DFT results

crystal & system & theory & remark & average a-axis polar displacement of tantalum atoms [Å] & site-averaged Ta polar displacement δ$_b$ [Å] & average c-axis polar displacement of tantalum atoms [Å] \\
\hline
NaTaO$_3$ with the perovskite structure & (110) film at +2% biaxial strain, space group Pna21, pseudocubic axes a ≤ b & r²SCAN+rVV10 & not checked against measurements; functionals disagree on how polar it is & 0.000 & 0.000 & 0.051 \\